Simulation summary

* Sb4O5I2 in P21/c: Boltzmann equation in r²SCAN+D4 mode-averaged phonon linewidth normalized by frequency at 300 K in r2SCAN with van der Waals corrections 27.8 %